compound	symmetry	system	method	result
TiCrAsO6	P-31c	-	r²SCAN+U	C11 412 GPa; C12 167 GPa; C13 126 GPa; C33 281 GPa; C44 130 GPa; C15 12.0 GPa
alpha-N2O4	-	-	r²SCAN+rVV10	electron density-of-states effective mass 13 mₑ; CB effective density of states at 300 K 1.2e+21 per cm³; energy separation to the next conduction band 0.00 eV; hole mass 2.6 mₑ; mdh* 4.4 mₑ; 300 K effective density of valence-band states NV 2.3e+20 per cm³
Cr2CdSeS3	Imm2	-	r2SCAN	magnetic polarization J 0.50 T
SnYCsTe3	P2_1/m	Sn-119 Moessbauer spectrometry	r²SCAN+rVV10	isomer shift at Sn nuclei (CaSnO3 or SnO2 standard) 2.84 mm/s; tin quadrupole splitting Δ 0.78 mm/s; electric field gradient (EFG) Vzz at tin nuclei -9.13 ×10²¹ V/m²; ηQ(Sn) 0.41
CdAc2N2Br2	C2/m	-	HSE06	calculated Eg 3.5 eV
AcGa3(BO3)4	R32	-	r2SCAN	me* in the ab plane 0.50 mₑ; electron effective mass along [001] 0.74 mₑ
ScPd5Ag2	I4/mmm	-	r2SCAN	interband imaginary permittivity ε″ at 3 eV 13; interband imaginary permittivity ε″ at 5 eV 5.8
SrTeBr6	C2/m	-	r²SCAN+rVV10	Te 5s electron count per atom (filled states) 2.0; centre of gravity of the occupied Te 5s states with respect to the top of the valence band -10.78 eV; Te 5p electron count per atom (filled states) 2.8; Br 4p electron count per atom (filled states) 5.5; centre of gravity of the occupied Br 4p states with respect to the top of the valence band -1.40 eV
Y2Co5GaB2	P4/mbm	-	r2SCAN	E_form -0.3 eV per atom
TlGdP2Se6	P21	-	r²SCAN+rVV10	magnetic polarization J 0.31 T
BeCN2	I-42d	-	r2SCAN	electron density-of-states effective mass 1.5 mₑ; CB effective density of states at 300 K 4.8e+19 per cm³; energy separation to the next conduction band 0.58 eV; hole mass 1.9 mₑ; mdh* 6.3 mₑ; 300 K effective density of valence-band states NV 4e+20 per cm³
YSc2Cu4Ge4	Immm	-	r2SCAN	calculated Eg 0.0 eV